Simulation summary

r²SCAN-L run on Nb2WMoSe8 [P1] finished: DOS near EF (about ±0.4 eV) = 0.520 states/eV per atom